{"compound": "Lu5Ni2In4", "space_group": "Pbam", "system": "r2SCAN structure, axes c < a < b", "method": "PBEsol", "average Fermi velocity [×10⁵ m/s]": 3.97}
{"compound": "TaReSi (tantalum rhenium silicide)", "space_group": "P-62m, No. 189", "system": "r2SCAN structure", "method": "r2SCAN", "average Fermi velocity [×10⁵ m/s]": 2.99}
{"compound": "ThCr2Si2-type BaRu2As2", "space_group": "I4/mmm", "system": "r2SCAN structure", "method": "r2SCAN + SOC", "average Fermi velocity [×10⁵ m/s]": 4.79}
{"compound": "Ca3Pd", "space_group": "Pnma", "system": "r2SCAN structure, axes c < a < b", "method": "LAK", "average Fermi velocity [×10⁵ m/s]": 4.23}
{"compound": "D022 NbPd3", "space_group": "I4/mmm", "system": "r2SCAN structure", "method": "PBEsol", "average Fermi velocity [×10⁵ m/s]": 5.29}
{"compound": "Y-Hg compound YHg", "space_group": "Pm-3m, No. 221", "system": "r2SCAN structure", "method": "PBEsol", "average Fermi velocity [×10⁵ m/s]": 4.97}
{"compound": "PdAsS", "space_group": "P213", "system": "r2SCAN structure", "method": "r2SCAN + SOC", "average Fermi velocity [×10⁵ m/s]": 3.67}
{"compound": "La3Pd4Ge4", "space_group": "Immm", "system": "r2SCAN structure, axes a < b < c", "method": "r2SCAN", "average Fermi velocity [×10⁵ m/s]": 4.21}
{"compound": "ScRh6P4 (scandium rhodium phosphide)", "space_group": "P-6, No. 174", "system": "r2SCAN structure", "method": "HSE06", "average Fermi velocity [×10⁵ m/s]": 3.70}
{"compound": "TiReSi (titanium rhenium silicide)", "space_group": "P-62m, No. 189", "system": "r2SCAN structure", "method": "LAK", "average Fermi velocity [×10⁵ m/s]": 3.96}
{"compound": "Ag3O", "space_group": "P-31m", "system": "r2SCAN structure", "method": "PBEsol", "remark": "it has a gap, or nearly one, in some functional, so may be no metal", "average Fermi velocity [×10⁵ m/s]": 4.46}
{"compound": "W2CoB2 (tungsten cobalt boride)", "space_group": "Immm, No. 71", "system": "r2SCAN structure, axes a < b < c", "method": "HSE06", "average Fermi velocity [×10⁵ m/s]": 5.24}
{"compound": "HfRhGe (hafnium rhodium germanide)", "space_group": "Pnma, No. 62", "system": "r2SCAN structure, axes b < a < c", "method": "HSE06", "average Fermi velocity [×10⁵ m/s]": 3.74}
{"compound": "LiIrIn2", "space_group": "Fm-3m", "system": "r2SCAN structure", "method": "PBEsol", "average Fermi velocity [×10⁵ m/s]": 9.36}
{"compound": "YNiAl4", "space_group": "Cmcm", "system": "r2SCAN structure, axes a < c < b", "method": "PBEsol", "average Fermi velocity [×10⁵ m/s]": 6.06}
{"compound": "AuCu3-type YTl3", "space_group": "Pm-3m, No. 221", "system": "r2SCAN structure", "method": "PBEsol", "average Fermi velocity [×10⁵ m/s]": 9.39}